Simulation summary

With rev-vdW-DF2, we obtain for C* on Mo(110) with 10.7 pre-adsorbed O* per nm² (slab cell with a surface area of 1.12 nm²) (remark: this method missed its lab check on clean surfaces; the layer has a lower arrangement that the search missed) a formation energy (against CH4(g) and H2(g)) of 0.98 eV and a change in adsorption energy from the clean surface (positive if weaker) of 0.11 eV.
Calculations on SiCl3 adsorbed on Ni-terminated δ-Ni2Si(100) (axes b < a < c) with RPBE//rev-vdW-DF2 (remark: the same calculation in rev-vdW-DF2 missed its lab check) yield a formation energy (against HCl(g), SiH4(g) and H2(g)) of -2.81 eV.
Calculations on a-ZrO₂/a-Al₂O₃ interface with a nearby oxygen vacancy (d = 3.1 Å into a-ZrO₂ from interface 2, 2 Zr nearest neighbors, EF − EV(a-ZrO₂) = 0, O₂-molecule chemical potential) with HISS (remark: one site in one model; not converged with the cell's size; not checked against measurements) yield a formation energy (charge 0) of 6.99 eV.
With rev-vdW-DF2, we obtain for SiHOC(CF₃)(CHC(CF₃)(O))/Ir(111) (remark: this method missed its lab check) a formation energy (against H2O(g), CH4(g), SiH4(g), HF(g) and H2(g)) of 6.14 eV.
With DD-PBE0, we obtain for a single F-for-O substitution in an amorphous oxide with cation composition In:Ga:Zn = 4:2:3 (EF = EC, μ = ½E(F₂) and ½E(O₂), site with original d(O–Ga) = 1.83 Å, d(O–Zn) = 2.03 Å, d(O–In) = 2.18 Å) (remark: a learned potential made the glass; not checked against measurements; one site in one model) a formation energy (charge +1) of -0.76 eV and a formation energy (charge -1) of 0.73 eV.
Calculations on the Cu surface vacancy at the fcc Cu (111) surface (supercell enlarged to 150 sites, unreconstructed) with r2SCAN (remark: not checked against measurements) yield a formation energy (against the bulk) of 0.89 eV.
Calculations on chlorine interstitial (Cl_i) in amorphous InGaZnO₄ (at a site where it rests at charge -1 as a chloride ion, with Cl bonded to Zn at 2.35 Å, Ga at 2.58 Å, In at 2.93 Å, In at 2.98 Å, Fermi level at the conduction band minimum, against ½Cl2) with HSE06 (remark: a learned potential made the glass; not checked against measurements; one site in one model) yield a formation energy (charge -1) of -0.28 eV.
With r2SCAN, we obtain for Cl on O's site in amorphous In-Ga-Zn oxide (In:Ga:Zn = 3:2:1) (at an O site originally bonded to Ga at 1.84 Å, In at 2.08 Å, In at 2.11 Å, Fermi level at the conduction band minimum, against ½Cl2 and ½O2) (remark: a learned potential made the glass; not checked against measurements; one site in one model; the ion has left its site, so it's more like an interstitial near a neutral vacancy; in a larger cell the conduction band may take its electrons) a formation energy (charge -1) of 4.16 eV.
Calculations on Si-terminated NbSi₂(101̄2) slab with adsorbed cyclo[CH(SiCl)CHCHCHCH] with RPBE//rev-vdW-DF2 (remark: the same calculation in rev-vdW-DF2 missed its lab check) yield a formation energy (against HCl(g), SiH4(g), CH4(g) and H2(g)) of 5.91 eV.
Calculations on PO on Al-terminated γ-TiAl(110) with optB88-vdW//rev-vdW-DF2 (remark: the same calculation in rev-vdW-DF2 missed its lab check) yield a formation energy (against H2O(g), PH3(g) and H2(g)) of -1.73 eV.
Calculations on Al(EtCp)Cl adsorbed on Al/Co-terminated CoAl(110) with RPBE//rev-vdW-DF2 (remark: the same calculation in rev-vdW-DF2 missed its lab check) yield a formation energy (against Al(s), CH4(g), HCl(g) and H2(g)) of 5.68 eV.
Calculations on molecular N₂ trapped interstitially in an amorphous In/Ga/Zn oxide, In:Ga:Zn = 1:2:1 (next to a void, where at charge 0 it settles as molecular N₂, one N forming a 2.36 Å bond to Zn and the other lacking metal bonds, Fermi level at the bottom of the conduction band, N₂ gas as the reference state) with HSE06 (relaxed in HSE06) (remark: a learned potential made the glass; not checked against measurements; without dispersion; one site in one model; includes a lasting rearrangement of the glass) yield a formation energy (charge 0) of 1.38 eV.
Calculations on BO(ads) on Al₃Ta(110) with Al termination with optB88-vdW//rev-vdW-DF2 (remark: the same calculation in rev-vdW-DF2 missed its lab check) yield a formation energy (against BH3(g), H2O(g) and H2(g)) of -1.78 eV.
Calculations on CN adspecies on the Si-terminated (011) surface of PtSi (cell axes b < a < c) with RPBE//rev-vdW-DF2 (remark: the same calculation in rev-vdW-DF2 missed its lab check) yield a formation energy (against CH4(g), NH3(g) and H2(g)) of 2.49 eV.
With HISS, we obtain for a single F-for-O substitution in amorphous-phase In₂O₃ (at an O site with original In–O bond lengths of 2.09, 2.10 and 2.17 Å, EF at the CBM, referenced to ½F₂ and ½O₂) (remark: a learned potential made the glass; not checked against measurements; one site in one model) a formation energy (charge +1) of -1.37 eV and a formation energy (charge -1) of 0.47 eV.
With optB88-vdW//rev-vdW-DF2, we obtain for CHC(CH)CH* on the Si-terminated hexagonal MoSi₂(101̄1) surface (remark: the same calculation in rev-vdW-DF2 missed its lab check) a formation energy (against CH4(g) and H2(g)) of 3.98 eV.
Calculations on CCHC_ads on ruthenium (101̄5) with optB88-vdW//rev-vdW-DF2 (remark: the same calculation in rev-vdW-DF2 missed its lab check) yield a formation energy (against CH4(g) and H2(g)) of 3.19 eV.
Calculations on adsorbed CH₃CCCCH₃ on Co/Si-terminated CoSi₂(110) with rev-vdW-DF2 (remark: this method missed its lab check) yield a formation energy (against CH4(g) and H2(g)) of 4.87 eV.
With rev-vdW-DF2, we obtain for SiFN(CH₃)₂ adsorption on Ru/Si-terminated CsCl-type RuSi(110) (remark: this method missed its lab check) a formation energy (against CH4(g), NH3(g), SiH4(g), HF(g) and H2(g)) of -1.23 eV.
Calculations on adsorbed SiBrN(CH₃)₂ on Si-terminated C54-TiSi₂(111) with RPBE//rev-vdW-DF2 (remark: the same calculation in rev-vdW-DF2 missed its lab check) yield a formation energy (against CH4(g), NH3(g), SiH4(g), HBr(g) and H2(g)) of 1.31 eV.
With r2SCAN, we obtain for N on O's site in amorphous In-Ga-Zn oxide (In:Ga:Zn = 3:1:2) (at an O site originally bonded to Zn at 1.94 Å, Ga at 1.95 Å, Zn at 2.06 Å, In at 2.24 Å, Fermi level at the conduction band minimum, against ½N2 and ½O2) (remark: a learned potential made the glass; not checked against measurements, and a related check on crystals missed; one site in one model; may include the glass's own relaxation) a formation energy (charge +1) of 4.85 eV and a formation energy (charge -1) of 3.71 eV.
With HSE06 (relaxed in HSE06), we obtain for O-site F in amorphous In-Ga mixed oxide ([In]:[Ga] = 1:5) (O site originally coordinated by two Ga (1.84, 1.87 Å) and one In (2.09 Å), Fermi level at the CBM, referenced to ½F₂ and ½O₂) (remark: a learned potential made the glass; not checked against measurements; one site in one model; includes a lasting rearrangement of the glass) a formation energy (charge +1) of -0.30 eV.
Calculations on Si2 adsorbed on Al/Ir-terminated IrAl(110) with rev-vdW-DF2 (remark: this method missed its lab check) yield a formation energy (against SiH4(g) and H2(g)) of -1.01 eV.
Calculations on interstitial F in non-crystalline Ga-Zn oxide of metal ratio Ga:Zn = 5:1 (fluoride site in the -1 state, F–cation distances 1.95 Å (Ga) and 2.02 Å (Zn), EF at the CB edge, ref. ½F₂) with r2SCAN (remark: a learned potential made the glass; not checked against measurements; one site in one model) yield a formation energy (charge -1) of -3.87 eV.